First-principles data

Br2 adsorbed on H-terminated Si(111), with one H on each top Si atom, molecularly adsorbed at 0.87 per nm²; r2SCAN+rVV10 (remark: not checked against measurements; at best metastable, as a reacted form is lower in r2SCAN+rVV10); adsorption energy (negative if bound) -0.32 eV
HfCl4 adsorbed on α-cristobalite SiO2(101) with 4.9 Si-CH3 per nm², coverage 0.61 per nm², intact; RPA+rSE@PBEsol//r2SCAN+rVV10 (remark: not checked against measurements); adsorption energy (negative if bound) -0.32 eV
Mo(CO)6 adsorbed on fluorinated monoclinic HfO2(001) with 7.6 bridging F per nm², molecularly adsorbed at 0.95 per nm²; rev-vdW-DF2//r2SCAN+rVV10 (remark: not checked against measurements; one of several forms of this termination; the surface is metastable, as it has a lower form); adsorption energy (negative if bound) -0.70 eV
SiMe3(OH) adsorbed on Ru(0001), with a full layer of H in fcc hollows, molecularly adsorbed at 0.99 per nm²; r2SCAN+rVV10 (remark: not checked against measurements); adsorption energy (negative if bound) -0.45 eV
SiMe3(NMe2) adsorbed on amorphous Al2O3 with 7.2 F per nm², molecularly adsorbed at 0.90 per nm²; RPBE-D3//r2SCAN+rVV10 (remark: not checked against measurements; one small patch, and a learned potential made the glass; the surface is metastable, as it has a lower form; a bond of the surface opens); adsorption energy (negative if bound) -1.83 eV
MoOF adsorbed on Mo(110) precovered with 6.2 O per nm², 1.12 nm² cell; r2SCAN+rVV10//rev-vdW-DF2 (remark: the same calculation in rev-vdW-DF2 missed its lab check on clean surfaces; the layer rearranges into a higher form than its reference, and a lower one may exist); adsorption energy (negative if bound) -4.71 eV; change in adsorption energy from the clean surface (positive if weaker) 0.86 eV